DFT results

Calculations on magnesium-doped HfO2 in the polar Pca2_1 phase, Mg on 6.25% of cation sites with compensating V_O on 3.12% of O sites ((111) film at -2% biaxial strain, one quasi-random Hf30Mg2O62 cell) with DFT (r2SCAN) (remark: not checked against measurements) yield a lattice constant a of 5.188 Å, a lattice constant b of 5.007 Å and a lattice constant c of 5.034 Å.
Calculations on ZB AlN containing 16.7% calcium and 16.7% germanium (cation basis) (stress-free, one quasi-random Al32Ca8Ge8N48 cell) with DFT (r2SCAN) (remark: not checked against measurements) yield a lattice constant a of 4.521 Å.
With DFT (r2SCAN), we obtain for anion-site P-doped (2.08%) layered hexagonal GaN, constrained flat (stress-free, Ga48PN47 cell) (remark: not checked against measurements) a lattice constant a of 3.311 Å and a lattice constant c of 4.822 Å.
Calculations on NiAl3 [Pnma] (cementite-type structure, axes c < a < b) with RPBE yield a lattice constant a of 6.663 Å, a lattice constant b of 7.445 Å and a lattice constant c of 4.846 Å. Experiment gives it a = 6.61 Å (ε, oP16, on the paper's own axes).